[PBE+D3(BJ)] Nb2O5 (diniobium pentoxide) (P21/m, no. 11), free-standing 2D crystal, 2 layers: electron affinity = 6.5 eV; vs observed: Nb2O5 (phase not stated): electron affinity = 4.25 eV (from conduction band minimum versus vacuum)
[DFT-LDA] P2Se3Y4 (P-6m2, no. 187): atomic volume = 25 A^3/atom
[r²SCAN] ordered CdSe0.5S0.5 (P-4m2, no. 115): elastic Debye temperature θ_D = 197.5 K
[GGA-PBEsol] rock-salt titanium(III) nitride (Fm-3m, no. 225), neutral v_N, 32-atom cell: mean outward NN displacement Δr around the defect = 0.086 Å, maximum host-atom displacement Δr_max = 0.086 Å
[GGA-PBEsol] ordered Ni2Ge0.5Si0.5 (Pmn21, no. 31), (100)-oriented surface, 3.7 Å film: work function Φ = 4.8 eV
[GGA-PBE] ZrS2 (zirconium disulphide) (P21/c, no. 14), (010)-oriented surface, 9.5 Å film (remark: doubtful: it includes the strain energy of another functional's geometry): surface energy = 0.9 J/m^2
[r²SCAN+D3(BJ)] GaTe (gallium monotelluride) (R3m, no. 160), free-standing 2D crystal, 1 layer: m_e* = 0.27 m_e
[r²SCAN] epsilon-dititanium nitride: average DOS within approximately ±0.4 eV of the Fermi level = 0.469 states/eV per atom
[PBE+D3(BJ)] ordered SnS1.25Se0.75 (Cm, no. 8): m_h* (harmonic average over directions) = 0.830 m_e
[r²SCAN+rVV10] MnP2Ru (Pmc21, no. 26), (010)-oriented surface, 12.2 Å film (remark: doubtful): work function Φ = 4.2 eV
[rev-vdW-DF2] MnNiP2S6 (C2, no. 5), neutral v_S (site 2 of 3), 30-atom cell: net μ_spin per cell = 8.999 μ_B, highest spin magnetic moment among all atomic sites = 4.054 μ_B
[GGA-PBEsol] MoSTe3W (P3m1, no. 156), under +2.4% of biaxial strain in the (0001) plane (on the ordered crystal's own axes): calculated E_LUMO − E_HOMO = 0.000 eV
[LAK] Ta3Nb3Sn2 (Pmm2) (remark: doubtful: it includes the strain energy of another functional's geometry): formation enthalpy = -0.1 eV atom⁻¹
[r²SCAN] rhombohedral bismuth iron oxide: highest spin magnetic moment among all atomic sites = 3.968 μ_B; vs observed: ordered moment = 3.75 μB (R3c, for Fe)
[HSE06@PBE] BiSbSe2Te (R3m, no. 160), free-standing 2D crystal, 2 layers (remark: doubtful): electron affinity = 4.5 eV
[GGA-PBE] half-Heusler FeSbTa, (110)-oriented surface, 18.9 Å film (remark: doubtful): work function Φ = 4.2 eV
[GGA-PBEsol] cubic perovskite BaNbO3 (Pm-3m, no. 221), neutral v_Nb, 40-atom cell: mean outward NN displacement Δr around the defect = 0.153 Å, maximum host-atom displacement Δr_max = 0.174 Å
[r²SCAN] ZrO2 (zirconium(IV) oxide), thin film exposing the (100) face, about 10 Å thick, with S for the outermost O: electron affinity = 5.2 eV
[DFT-LDA] AlCo2Pb2 (P-3m1, no. 164): atomic volume = 18 A^3/atom
[DFT-LDA] YCl (R-3m), sheet, 1 layer: average DOS within approximately ±0.2 eV of the Fermi level = 1.557 states/eV per atom
[HSE06@PBE] HfNa2O4Zn (C2/m, no. 12), (010)-oriented surface, 7.8 Å film: ionisation energy = 5.4 eV
[GGA-PBEsol] Mg2CdZnS4 (R3m), P substituting for S (next to 3 Mg and 1 Zn), 1 in 16 (remark: doubtful: the moment doesn't fit the electron count, so bands are partly filled on this k-mesh): net μ_spin per cell = 0.778 μ_B, highest spin magnetic moment among all atomic sites = 0.228 μ_B
[r²SCAN] BrGeI (P3m1, no. 156), free-standing 2D crystal, 1 layer (remark: doubtful): electron affinity = 3.5 eV
[RPBE] FeNiSi2Y (I-4m2, no. 119), (100)-oriented surface, 7.7 Å film (remark: doubtful): average DOS within approximately ±0.2 eV of the Fermi level = 0.768 states/eV per atom